Simulation summary

Task: estimate the PBEsol result for rhombohedral ordered PbS0.5Te0.5 in R-3m, no. 166.
Answer: lattice constant a 4.359 Å, lattice constant c 21.32 Å, density 8.151 g/cm³, mean distance to the nearest neighbour 3.031 Å, shortest distance from Te to its first shell of neighbours 3.191 Å and longest distance from Te to its first shell of neighbours 3.191 Å

Task: estimate the PBEsol result for a sheet of WMoTe4.
Answer: lattice constant a 3.494 Å, lattice constant b 6.052 Å, mean distance to the nearest neighbour 2.708 Å and height between the outermost atoms 3.618 Å

Task: estimate the PBE result for TaNb5N6 in P-6m2 (at 5 GPa).
Answer: lattice constant a 2.966 Å, lattice constant c 16.64 Å, density 9.560 g/cm³, mean distance to the nearest neighbour 2.201 Å, shortest distance from Nb to its first shell of neighbours 2.199 Å and longest distance from Nb to its first shell of neighbours 2.212 Å

Q: What does rev-vdW-DF2 give for monoclinic Mg2CuGeO4 in Cm, no. 8 (+1.5% uniaxial strain parallel to [001])?
A: The lattice constant a is 4.252 Å, the lattice constant b is 4.177 Å, the lattice constant c is 9.689 Å, the density is 4.920 g/cm³, the mean distance to the nearest neighbour is 2.029 Å and the shortest distance from Mg to its first shell of neighbours is 2.022 Å.